HISS gives a neutral Cl vacancy (V_Cl) (1-fold site) in monoclinic ICl [Cm, #8] (supercell of 32 atoms) a computed largest eigenvalue gap in the neighborhood of the Fermi level of 2.016 eV, a computed energy of the lowest unoccupied state relative to the highest occupied state of 0.751 eV, a net spin magnetic moment per cell of 1 Bohr magnetons and a largest atomic spin magnetic moment of 0.419 Bohr magnetons.
PBEsol gives IrBiSe [P213] a computed lowest direct band-gap energy E_dir of 1.019 eV.
PBEsol gives tetragonal YbSi3 [I4/mmm, #139] an electronic DOS in a window of about ±0.4 eV centered on the Fermi energy of 0.731 states/eV per atom.
HSEsol predicts that rhombohedral HgB2SnO6 [R-3, #148] has a conduction-band effective mass of 0.45 m₀.
HSEsol gives a nanosheet of monoclinic WZrPdSe6 [Cm, #8] (number of layers: 1) a computed energy gap of 0.00 eV.
SCAN+rVV10 gives MgCd2ZnTe4 [P-42m] an E_f of -0.56 eV/atom.
r2SCAN gives tetragonal InPdTiZr [P4mm, #99] an electronic DOS in a window of about ±0.2 eV centered on the Fermi energy of 0.980 states/eV per atom and an avg. Fermi velocity vF of 2.743 10⁵ m/s.
PBEsol predicts that a Rh-on-Ge substitution (Rh_Ge) (site 2 of 2) in trigonal Ge3N4 [P31c, #159] (1/12 substitution) has a computed largest eigenvalue gap in the neighborhood of the Fermi level of 0.325 eV and a computed energy of the lowest unoccupied state relative to the highest occupied state of 0.325 eV.
MS-PBEl predicts that a Br-on-Se substitution (Br_Se) (site 1 of 2) in rhombohedral Ir4LaSe8 [R-3m, #166] (1/16 substitution) has an electronic DOS in a window of about ±0.4 eV centered on the Fermi energy of 0.286 states/eV per atom.
HSE06 predicts that the tetragonal Al2Au2Zr(1 0 0) surface [P4/nmm, #129] (t_film = 6.1 Å) has a computed energy gap of 0.00 eV.
r2SCAN predicts that Mg substituting for Ag in TiAg2Al9 [P4/mmm] (1 in 8) has a substitution energy E_sub of -0.35 eV.
HSE06 gives the tetragonal InIr4Y5(1 1 0) surface [P4/mmm, #123] (t_film = 9.4 Å) (remark: doubtful: it includes the strain energy of another functional's geometry) a surface energy of 1.33 J/m2.
SCAN predicts that a neutral N vacancy (next to 1 Al and 5 Sc) in Sc4AlN5 [I4/m] (30-atom cell) (remark: doubtful) has a net spin magnetic moment per cell of 0.293 Bohr magnetons and a largest atomic spin magnetic moment of 0.021 Bohr magnetons.
PBEsol+SOC gives a W-on-Ag substitution (W_Ag) in trigonal AlAgS2 [P3m1, #156] (1/9 substitution) (remark: doubtful: the moment doesn't fit the electron count, so bands are partly filled on this k-mesh) a net spin magnetic moment per cell of 4.505 Bohr magnetons, a largest atomic spin magnetic moment of 2.294 Bohr magnetons and a highest atom-resolved orbital moment mL in absolute value of 0.071 Bohr magnetons.
PBEsol predicts that the tetragonal In2YBa(1 1 0) surface [P4/mmm, #123] (t_film = 13.8 Å) has an electronic DOS in a window of about ±0.2 eV centered on the Fermi energy of 0.799 states/eV per atom.
PBEsol gives tetragonal AuNi2Hf2 [P4/mbm, #127] an E_f of -0.61 eV/atom.
PBEsol gives an Ag-on-Ir substitution (Ag_Ir) in tetragonal IrNb [P4/mmm, #123] (1/16 substitution) an electronic DOS in a window of about ±0.4 eV centered on the Fermi energy of 0.781 states/eV per atom.
LDA predicts that a neutral Ni vacancy (V_Ni) (site 4 of 4) in monoclinic SnNi8La3 [Cm, #8] (relative to the pure elements, supercell of 36 atoms) (remark: doubtful: it includes the strain energy of another functional's geometry) has a formation enthalpy of 1.14 eV.
SCAN+rVV10 gives a Sb-on-Hg substitution (Sb_Hg) in tetragonal Zn2HgCdTe4 [P-4m2, #115] (1/4 substitution) (remark: doubtful: it includes the strain energy of another functional's geometry) a substitution energy E_sub of 2.11 eV.
HSE06 predicts that a Co-on-Mg substitution (Co_Mg) in orthorhombic Zr2MgN3 [Pnma, #62] (1/8 substitution) has an electronic DOS in a window of about ±0.4 eV centered on the Fermi energy of 0.141 states/eV per atom, a DOS spin polarization near EF of -1.53 %, a net spin magnetic moment per cell of 2.275 Bohr magnetons and a largest atomic spin magnetic moment of 2.130 Bohr magnetons.
MS-B86bl predicts that the hexagonal SnRuMg2(0001) surface [P63/mmc, #194] (t_film = 8.6 Å) has an electronic DOS in a window of about ±0.2 eV centered on the Fermi energy of 0.597 states/eV per atom.
r2SCAN predicts that P substituting for S (site 1 of 3) in Cu2CdSnS4 [Pmn21] (1 in 16) has a substitution energy E_sub of 1.30 eV.
TASK gives an In-on-Sn substitution (In_Sn) in wurtzstannite SnZnCu2S4 (1/4 substitution) a computed largest eigenvalue gap in the neighborhood of the Fermi level of 1.003 eV and a computed energy of the lowest unoccupied state relative to the highest occupied state of 0.000 eV.
HSE06 gives monoclinic BeCdZn2S2Te2 [Pm, #6] a computed energy gap of 1.63 eV.
r2SCAN gives a Cu-on-Sn substitution (Cu_Sn) in cassiterite (SnO2) (1/8 substitution) an a of 4.733 Å, a lattice parameter c of 3.166 Å, a mean distance between the dopant and its 6 nearest neighbours of 1.975 Å and a change in cell volume per atom of -2.218 %.
HSE06 gives monoclinic SnMgP2O8 [C2/m, #12] a computed largest eigenvalue gap in the neighborhood of the Fermi level of 5.064 eV and a computed energy of the lowest unoccupied state relative to the highest occupied state of 5.064 eV.
LDA predicts that a Te-on-I substitution (Te_I) in monoclinic Cd2P3I [C2/c, #15] (1/6 substitution) (remark: doubtful: it includes the strain energy of another functional's geometry) has a substitution energy E_sub of 1.60 eV.
HSE06 gives the hexagonal GaMg2(10-10) surface [P63/mmc, #194] (t_film = 10.8 Å) (remark: doubtful: it includes the strain energy of another functional's geometry) a surface energy of 0.57 J/m2.
vdW-DF-cx predicts that the (010) surface of Bi2InO4F [C2/m] (6.8 Å film) has an E_vac − E_VBM of 5.95 eV.
HISS gives the rhombohedral Zn3CdSe2Te2(11-20) surface [R3m, #160] (t_film = 6.3 Å) (remark: doubtful: it includes the strain energy of another functional's geometry) a surface energy of 0.35 J/m2.
r2SCAN gives an Al-on-Mn substitution (Al_Mn) in Heusler Co2MnGe (1/8 substitution) an electronic DOS in a window of about ±0.4 eV centered on the Fermi energy of 0.371 states/eV per atom, a net spin magnetic moment per cell of 36.3 Bohr magnetons and a largest atomic spin magnetic moment of 3.284 Bohr magnetons.
PBEsol predicts that the orthorhombic FeYO3(1 0 0) surface (t_film = 5.5 Å) has a surface energy of 1.11 J/m2.